Benchmark for Sm4Ge3S12 (R3c)

Density: calculated: DFT-r2SCAN 4.7 g/cm³ | expt.: 4.73 g/cm³ (hexagonal, X-ray density)